## a-Ga2O3, O atom (neighbours Ga at 1.83 Å (which has 4 O), Ga at 1.85 Å (4 O), Ga at 1.85 Å (4 O)), quenched structure 8, no defects, broadening of 1 eV, energy axis shifted so the ZnO peak matches experiment
LAK with a full core hole on r²SCAN geometries results
remark: such values missed their lab check; a learned potential made the glass
O K-edge onset energy (σ = 0.25 Mb): 533.52 eV
centroid energy of the O K-edge absorption spectrum between 528 and 548 eV: 539.04 eV
O K-edge XAS peak position (1st of 2 peaks): 535.2 eV
O K-edge XAS peak position (peak 2 of 2): 537.2 eV

## amorphous Ga-Zn oxide (Ga:Zn = 1:5), O atom (neighbours Ga at 1.82 Å (which has 4 O), Zn at 1.93 Å (4 O), Zn at 1.96 Å (3 O); 2.5 Å from the defect) at an O vacancy (charge 0; the missing O was bonded to 1 Ga and 3 Zn; nearest metals Zn at 1.5 Å, Zn at 1.6 Å, Zn at 1.6 Å, Ga at 2.6 Å and Zn at 3.2 Å), 1 eV broadening, energy scale calibrated to ZnO's measured peak
r²SCAN with half a core hole results
remark: such values missed their lab check; a learned potential made the glass
O K-edge onset energy (σ = 0.25 Mb): 531.28 eV
centroid energy of the O K-edge absorption spectrum between 528 and 548 eV: 538.92 eV
O K-edge XAS peak position (1st of 2 peaks): 537.4 eV
O K-edge XAS peak position (peak 2 of 2): 541.8 eV